First-principles data

Compound, Space group, Theory, Result
Mg-Pt compound Mg2Pt, No. 140, PBEsol, volume per atom 19 Å^3/atom
silver tetracyanoborate (AgBC4N4), No. 215, r²SCAN, formation energy per atom 0.3 eV per atom
LaIn2BiTe2S2, No. 10, HSE06, calculated band gap 0.5 eV
RuNi2Ge3 (ruthenium nickel germanide), No. 123, MACE-MPA-0 (machine-learned potential), stiffness matrix element C11 213.3 GPa; stiffness matrix element C12 115.1 GPa; stiffness matrix element C13 125.4 GPa; stiffness matrix element C33 155.0 GPa; stiffness matrix element C44 -10.03 GPa